DFT results

[r²SCAN] AuAg3 (Cmcm, no. 63): E_f = -0.04 eV per atom
[r²SCAN] tetragonal Ag2CdI4 (I-42m, no. 121): average volume per atom = 38.5 Å^3/atom
[HSEsol] Hf2Co2In(100) slab (P4/mbm, no. 127), 10.6 Å thick: work function Φ = 3.60 eV
[r²SCAN] Sr2MgIn3Al4 (P-4m2): cell parameter a = 4.599 Å, c = 11.84 Å
[PBEsol] GaAl2PSb2 (Cm, no. 8): wavenumber of the lowest-lying optical phonon at the Brillouin zone centre (negative if imaginary) = 58.23 cm^-1
[PBEsol+DMFT] Ni2Sn3 (P63/mmc), (0001) surface, 6.2 Å film: long-time d-shell moment in the paramagnet (maximum over sites) = 0.045 Bohr magnetons, largest instantaneous d-shell magnetic moment = 0.955 Bohr magnetons, quasiparticle mass enhancement 1/Z = 1.148
[r2SCAN+D3(BJ)] La2SeF2Cl2 (R-3m, no. 166): calculated bandgap = 3.05 eV
[PBEsol] Ni6ZnGa8 (R-3, no. 148): electronic DOS in a window of about ±0.4 eV centered on the Fermi energy = 0.316 states/eV per atom
[BEEF-vdW] Hf3TaNi2(110) slab (Fmm2, no. 42), 8.8 Å thick: electronic DOS in a window of about ±0.2 eV centered on the Fermi energy = 1.048 states/eV per atom
[MS1] TaRhZn2 (P4mm, no. 99), neutral Zn-on-Rh antisite defect (ZnRh), periodic cell with 32 atoms: electronic DOS in a window of about ±0.4 eV centered on the Fermi energy = 0.474 states/eV per atom
[B3LYP] YSc4InN6 (Pm): calculated width of the largest electronic gap close to E_F = 2.029 eV, calculated energy gap between occupied and unoccupied states = 2.029 eV
[PBEsol] CsCdInP2 (C2/m) (remark: without LO-TO splitting): highest-frequency Γ mode without LO–TO splitting = 335 cm^-1